DFT results

Compound  System  Method  Remark  Ga 1s BE shift (initial state only) vs. mean Ga BE of the defect-free film [eV]  Ga 1s binding energy shift in the initial-state approximation, relative to the same atom without the defect [eV]
amorphous oxide of In and Ga in the atomic ratio 1:5  Ga atom (bonded to 4 O; 2.32 Å from the defect) at interstitial H (charge +1; as a hydroxyl; nearest metals Ga at 2.3 Å, Ga at 2.5 Å, In at 2.8 Å, Ga at 2.8 Å and In at 3.3 Å)  DFT-r2SCAN  not checked against measurements; a learned potential made the glass; includes a lasting rearrangement of the glass; without the cell's charged background, about 0.2 eV higher per unit of positive charge; with the core hole its sign may differ  0.26  -0.01
In-Ga-Zn oxide (amorphous, 1:1:2 metal atomic ratio)  Ga atom (bonded to 4 O; 2.69 Å from the defect) at interstitial H (charge -1; as a hydroxyl; nearest metals Zn at 2.5 Å, Ga at 2.5 Å, Zn at 2.6 Å, Ga at 2.7 Å and Zn at 2.8 Å)  DFT-r2SCAN  not checked against measurements; a learned potential made the glass; metals trap two of the electrons, and in HSE06 such forms are almost never as stable as charge +1; includes a lasting rearrangement of the glass; without the cell's charged background, about 0.2 eV higher per unit of positive charge; with the core hole its sign may differ  -0.03  0.04
am-Ga2O3  Ga atom (bonded to 4 O; 2.39 Å from the defect) at an O vacancy holding two H (charge +2; as one H on metal and a hydroxyl; the missing O was bonded to 3 Ga; nearest metals Ga at 1.7 Å, Ga at 2.1 Å, Ga at 2.9 Å, Ga at 3.3 Å and Ga at 3.4 Å)  DFT-r2SCAN  not checked against measurements; a learned potential made the glass; without the cell's charged background, about 0.2 eV higher per unit of positive charge; with the core hole its sign may differ  0.67  0.65
In-Ga-Zn oxide (amorphous, 3:1:1 metal atomic ratio)  Ga atom (with a share of the trapped electrons; neighbours O at 1.88, 1.90 and 1.96 Å; nearest metal In at 2.71 Å; 1.75 Å from the defect) at an O vacancy with one H 2.7 Å away (charge -1; as H on metal; the missing O was bonded to 2 In and 1 Ga; the metals nearest to the vacant site are In at 1.5 Å, Ga at 1.7 Å, In at 2.9 Å, Zn at 3.2 Å and In at 3.3 Å)  DFT-r2SCAN  not checked against measurements; a learned potential made the glass; metals trap two of the electrons, and in HSE06 such forms are almost never as stable as charge +1; includes a lasting rearrangement of the glass; without the cell's charged background, about 0.2 eV higher per unit of positive charge; with the core hole its sign may differ  0.34  0.16
In-Ga-Zn oxide (amorphous, 1:3:6 metal atomic ratio)  Ga atom (bonded to 4 O; 3.43 Å from the defect) at two interstitial H from a split H2 (charge 0; as one H on metal and a hydroxyl; the metals nearest to either H are Zn at 1.7 Å, Zn at 1.8 Å, Ga at 2.3 Å, Zn at 2.5 Å and In at 2.7 Å)  DFT-r2SCAN  not checked against measurements; a learned potential made the glass; with the core hole its sign may differ  0.07  -0.19
amorphous oxide of Ga and Zn in the atomic ratio 2:1  Ga atom (bonded to 4 O; 3.80 Å from the defect) at an O vacancy (charge 0; the missing O was bonded to 2 Ga and 1 Zn; nearest metals Ga at 1.4 Å, Ga at 1.7 Å, Zn at 2.1 Å, Ga at 3.5 Å and Ga at 3.8 Å)  DFT-r2SCAN  not checked against measurements; a learned potential made the glass; with the core hole its sign may differ  -0.11  -0.08
amorphous oxide of Ga and Zn in the atomic ratio 1:1  Ga atom (bonded to 4 O; 3.10 Å from the defect) at interstitial H (charge +1; as a hydroxyl; nearest metals Zn at 2.4 Å, Zn at 2.5 Å, Zn at 2.5 Å, Ga at 3.0 Å and Zn at 3.0 Å)  DFT-r2SCAN  not checked against measurements; a learned potential made the glass; without the cell's charged background, about 0.2 eV higher per unit of positive charge; with the core hole its sign may differ  -0.47  0.17
amorphous oxide of Ga and Zn in the atomic ratio 5:1  Ga atom (bonded to 4 O; 3.95 Å from the defect) at interstitial H (charge +1; as a hydroxyl; nearest metals Ga at 2.3 Å, Ga at 2.4 Å, Ga at 2.5 Å, Ga at 2.6 Å and Ga at 3.4 Å)  DFT-r2SCAN  not checked against measurements; a learned potential made the glass; includes a lasting rearrangement of the glass; without the cell's charged background, about 0.2 eV higher per unit of positive charge; with the core hole its sign may differ  -0.29  0.01
amorphous oxide of In and Ga in the atomic ratio 2:1  Ga atom (bonded to 5 O; 3.07 Å from the defect) at an O vacancy (charge 0; the missing O was bonded to 2 In and 1 Ga; nearest metals Ga at 1.6 Å, In at 1.9 Å, In at 2.6 Å, Ga at 3.1 Å and In at 3.6 Å)  DFT-r2SCAN  not checked against measurements; a learned potential made the glass; with the core hole its sign may differ  0.11  -0.02
In-Ga-Zn oxide (amorphous, 2:3:1 metal atomic ratio)  Ga atom (bonded to 5 O; 3.92 Å from the defect) at interstitial H (charge +1; as a hydroxyl; nearest metals Ga at 2.4 Å, Ga at 2.5 Å, Ga at 2.6 Å, In at 2.8 Å and Zn at 2.8 Å)  DFT-r2SCAN  not checked against measurements; a learned potential made the glass; without the cell's charged background, about 0.2 eV higher per unit of positive charge; with the core hole its sign may differ  -0.36  0.00
In-Ga-Zn oxide (amorphous, 3:2:1 metal atomic ratio)  Ga atom (bonded to 4 O; to 5 O without the defect; 2.28 Å from the defect) at an O vacancy (charge +2; the missing O was bonded to 1 In, 1 Ga and 2 Zn; nearest metals Ga at 2.3 Å, Zn at 2.3 Å, Zn at 2.5 Å, In at 2.6 Å and Zn at 3.1 Å)  DFT-r2SCAN  not checked against measurements; a learned potential made the glass; without the cell's charged background, about 0.2 eV higher per unit of positive charge; with the core hole its sign may differ  0.34  0.33
In-Ga-Zn oxide (amorphous, 1:4:1 metal atomic ratio)  Ga atom (bonded to 5 O; 3.30 Å from the defect) at an O vacancy (charge +2; the missing O was bonded to 1 In and 2 Ga; nearest metals Ga at 2.6 Å, In at 2.6 Å, Ga at 2.8 Å, Ga at 3.0 Å and Ga at 3.2 Å)  DFT-r2SCAN  not checked against measurements; a learned potential made the glass; without the cell's charged background, about 0.2 eV higher per unit of positive charge; with the core hole its sign may differ  -0.45  0.03